DFT results

Task: estimate the r2SCAN+rVV10 result for Bi4Ca2Sb (I4/mmm).
Answer: density of electronic states at ε_F 0.48 per eV per atom